[r²SCAN0] cubic Ba26YPO26 (Fm-3m): magnetization M = 0.00 Bohr magnetons per atom
[HSE06] tetragonal KNaMgSnSe4 (P422): computed min. direct gap = 2.26 eV
[PBEsol] tetragonal CaLa2O2 (I4/mmm): elastic shear modulus = 19 GPa, modulus of elasticity = 46 GPa
[r2SCAN] rhombohedral Hf2OsC (R-3m): heat of formation = -0.55 eV atom⁻¹
[r2SCAN] Hf3Nb4N8 (P63/mmc), (20-21) surface: E_surf = 2.53 J m⁻²
[r2SCAN] CrB-type HfNi: incompressibility = 162 GPa
[r²SCAN+U] Rb12AuU5Br36 (P-1) (remark: the magnetic order is undecided): maximum local moment m_max = 1.96 μ_B, saturation magnetisation μ_0M_s = 0.05 T, energetic preference for ferromagnetism over the lowest-lying alternative ordering = 0.0 meV per magnetic atom
[r2SCAN] rhombohedral LiSc6RhBr12 (R-3): magnetization M = 0.00 Bohr magnetons per atom